Computed values

| formula | symmetry | system | theory | result |
|---|---|---|---|---|
| SrPd4Bi2 | I4/mcm | Au substituting for Pd, 6.25% Au | hybrid DFT (HSE06) | electronic DOS in a window of about ±0.4 eV centered on the Fermi energy 0.410 states/eV per atom |
| ordered Ga₀.₈Al₀.₂As₀.₂Sb₀.₈ | #160 | - | DFT (LDA) | electronic DOS in a window of about ±0.4 eV centered on the Fermi energy 0.054 states/eV per atom |
| NaInGe | #216 | point defect Mg_{Na}, 1 in 8 | r²SCAN+SOC | electronic DOS in a window of about ±0.4 eV centered on the Fermi energy 0.151 states/eV per atom |
| CoAgCu4 | P4mm | - | r²SCAN+rVV10 | electronic DOS in a window of about ±0.4 eV centered on the Fermi energy 0.454 states/eV per atom; spin polarisation of the electronic states near the Fermi level -36.13 %; maximum site-projected spin moment 1.919 μB |